DFT results

Crystal & Case & Theory & Remark & Result \\
\hline
α-cristobalite SiO2(101) with 4.9 single silanols per nm² & reaction Ge-O-H* + InMe3 → Ge-O-InMe2* + CH4 (next cycle's ligand exchange; following O-H* + GeCl4 → O-GeCl3* + HCl and then O-GeCl3* + H2O → O-GeCl2(OH)* + HCl and then O-GeCl2(OH)* + H2O → O-GeCl(OH)2* + HCl and then O-GeCl(OH)2* + H2O → O-Ge(OH)3* + HCl; the grafted Ge is bonded to one O of the surface), 1.63 nm² cell & transition-state theory on rev-vdW-DF2//r²SCAN+rVV10 & r2SCAN+rVV10 missed its lab check on barriers & base-10 logarithm of the forward reaction rate (s⁻¹ per vacant site) for the gaseous reactant at 1 Torr and 100 °C 2.8; base-10 logarithm of the forward reaction rate (s⁻¹ per vacant site) for the gaseous reactant at 1 Torr and 200 °C 2.3; base-10 logarithm of the forward reaction rate (s⁻¹ per vacant site) for the gaseous reactant at 1 Torr and 300 °C 2.0; base-10 logarithm of the forward reaction rate (s⁻¹ per vacant site) for the gaseous reactant at 1 Torr and 400 °C 1.8; base-10 log of the elementary-step rate constant, in s⁻¹, from the adsorbed initial state at 100 °C 5.9; base-10 log of the elementary-step rate constant, in s⁻¹, from the adsorbed initial state at 200 °C 7.3 \\
H-terminated Si(110) with one H per top-layer Si atom & etch step (*Si)(*SiH)2SiI + I(g) → (*SiH)2SiI2 + *Si• (I• breaking the Si-Si back bond), 1.25 nm² slab cell & transition-state theory on HSE06-D3(BJ)//r²SCAN+rVV10 with a ωB97M-V cluster correction & r2SCAN+rVV10 missed its lab check on barriers; semilocal DFT tends to lower or remove radicals' barriers; without the halogen atom's spin-orbit coupling & log10 of the rate per vacant site in s⁻¹ for barrier crossing from the gas phase, 1 Torr and 25 °C -4.6; log10 of the rate per vacant site in s⁻¹ for barrier crossing from the gas phase, 1 Torr and 250 °C -0.7; log10 of the rate per vacant site in s⁻¹ for barrier crossing from the gas phase, 1 Torr and 600 °C 1.3 \\